Computed values

- amorphous In-Ga-Zn-O (In:Ga:Zn = 2:1:3), In atom (bonded to 5 O; to 6 O without the defect; 2.58 Å from the defect) at an O vacancy (charge 0; the missing O was bonded to 3 In and 1 Zn; nearest metals In at 1.7 Å, Zn at 1.9 Å, In at 2.5 Å, In at 2.6 Å and In at 3.2 Å): r2SCAN (remark: not checked against measurements; a learned potential made the glass; includes a lasting rearrangement of the glass; with the core hole its sign may differ) initial-state In 1s binding-energy shift (relative to its element's mean in the defect-free film) -0.14 eV, initial-state In 1s binding-energy shift (relative to the same atom without the defect) 0.00 eV
- zinc blende AlN with Ca on 16.7% of the cation sites and Sn on 16.7% of the cation sites, stress-free, one quasi-random Al32Ca8Sn8N48 cell: LDA (remark: not checked against measurements) lattice constant a 4.564 Å
- m-zirconium dioxide, substitutional Os on the Zr site, charge -3, spin 1/2, about C1 symmetry, nucleus: Zr with 7 O at 2.10 to 2.25 Å, 2.9 Å from the atom with the most spin: DD-PBE0 on HSE06 geometries (remark: hardly checked against measurements for such a metal; this charge is never the stable one; the isotropic part is numerically unsure by about 3 MHz; the isotropic part lacks core polarization) isotropic ⁹¹Zr hyperfine coupling a -3.63 MHz
- short-circuited Ru(0001)/HfO2(111)/Ru(0001) capacitor with a polar Pca2_1 film, 6 cation planes thick, hcp Ru strained to fit the film, abrupt single-domain model, polarization counted from cubic fluorite, with 1/2 O added for each outermost cation at its top interface, polarized toward the top interface: RPBE on r²SCAN+rVV10 geometries (remark: not checked against measurements; includes any change in the interface's reconstruction) energy change from the stoichiometric interface (relative to O2 at 0 K, uncorrected) -2.63 eV per O added
- amorphous InZnO_x (In/Zn = 1/1), In atom (bonded to 5 O; 2.62 Å from the defect) at an O vacancy (charge 0; the missing O was bonded to 2 In and 2 Zn; nearest metals In at 1.4 Å, Zn at 1.7 Å, In at 2.6 Å, Zn at 2.7 Å and Zn at 3.0 Å): r2SCAN (remark: such values missed their lab check, which had only other elements; a learned potential made the glass; it may ionize in a larger cell) quadrupole coupling C_Q of ¹¹⁵In -159 MHz, field-gradient asymmetry η 0.64
- (0001) surface of β-Si3N4 bearing 6.0 NH2 and 6.0 NH per square nanometer, band of the bend of NH bonded to two Si (mixed with the antisymmetric Si-N stretch of NH bonded to two Si; one mode per cell) at the reacting site after the step N-H* + Hf(OMe)4 → N-Hf(OMe)3* + MeOH, 1.5 nm² cell: PBEsol (remark: not checked against measurements; the product may have lower forms; rough, from few k-points) infrared intensity (per cell, summed over both in-plane directions) 160 km/mol
- orthorhombic titanium disilicide (Cmcm, No. 63), migration of the He interstitial, at the highest saddle for diffusion in three dimensions, He next to 4 Si and 1 Ti: r2SCAN Bader charge of He -0.19 e, Bader volume of He 4.0 Å³
- gallium arsenide, interstitial Co, charge +1, spin 1, about Td symmetry, nucleus: As with 4 Ga at 2.41 to 2.46 Å, 4.98 Å from the atom with the most spin, mean of 4 alike: PBEsol on HSE06 geometries quadrupole coupling eQVzz/h of ⁷⁵As 28.5 MHz, net spin on the atom (in its Voronoi cell) 0.000 electrons
- F on O's site in amorphous Ga-Zn oxide (Ga:Zn = 1:1), at an O site originally bonded to Ga at 1.83 Å, Ga at 1.84 Å, Zn at 1.98 Å: DD-PBE0 (remark: a learned potential made the glass; not checked against measurements; one site in one model; one of its charges may have a lower form; includes a lasting rearrangement of the glass) transition level below conduction band (+1/-1) 0.34 eV
- beta-gallium(III) oxide, substitutional Os on the Ga site, on the Ga site with 6 O neighbours at a mean 2.00 Å, net spin 2 μB at charge +1 and 1 μB at charge 0: r2SCAN (remark: this method missed its lab check) transition level above valence band (+1/0) 2.65 eV, transition level below conduction band (+1/0) 0.37 eV
- clean Ni(111) surface, N atom (in C6H18N3Ti; bonded to 2 C and Ti; one of 2 alike) of the adsorbed product of the step Ti(NMe2)4 → Ti(NMe2)3* + NMe2*, coverage 1.20 per nm²: r²SCAN ΔSCF on r²SCAN+rVV10 geometries (remark: its lab check passed, but had no case like this; the product may have lower forms; the hole is probably overscreened in this small cell) core-level N 1s binding energy (from the Fermi level, calibrated to one measured line) 397.86 eV
- In2O3 in the amorphous state, O atom (bonded to 4 In; 2.30 Å from the defect) at an O vacancy (charge +2; the missing O was bonded to 4 In; nearest metals In at 2.1 Å, In at 2.1 Å, In at 2.6 Å, In at 3.0 Å and In at 3.5 Å): r2SCAN (remark: such values missed their lab check; a learned potential made the glass) quadrupole coupling C_Q of ¹⁷O 2.98 MHz, field-gradient asymmetry η 0.30
- clean Ru(0001) surface, band of the C-C stretch of CH bonded to two C and Co (the lower in wavenumber of 2 such; one mode per cell) at the reacting site after the step CoCp(CO)2 → Co(C5H5)(CO)* + CO*, 1.0 nm² cell: r²SCAN+rVV10 (remark: the product may have lower forms) mean length of the stretching bonds 1.426 Å, Cartesian force constant between the bond's two atoms (along the bond) 27.7 eV/Å²
- rutile titanium dioxide, pair made of substitutional Mg on the Ti site and the O vacancy, charge -1, spin 1/2, about C1 symmetry, nucleus: Ti with 6 O at 1.91 to 2.03 Å, 3.53 Å from the atom with the most spin, mean of 2 alike: r²SCAN on HSE06 geometries net spin on the atom (in its Voronoi cell) 0.026 electrons
- bare hexagonal La2O3(0001), ordered monolayer of the amine C6H7N (R-NH2 → RNH2*, R = phenyl): rev-vdW-DF2 (remark: this kind of calculation missed its lab check) packing density with the lowest energy per molecule (out of 2.99, 3.74 and 4.99) 2.99 molecules/nm²
- SiH3Cl* → SiH2Cl* + H* step on Si-terminated CoSi2(111) at a PF3 precoverage of 1.8 nm⁻², 1.12 nm² cell: harmonic transition-state theory on optB88-vdW//rev-vdW-DF2 (remark: the same calculation in rev-vdW-DF2 missed its lab check on clean surfaces' barriers; any barrier to entering the layer is left out; the saddle is mainly another motion than the bond's breaking; DFT didn't follow the whole path) log10 of the reaction probability per collision from the gas (300 °C, if the layer doesn't block it) -3.9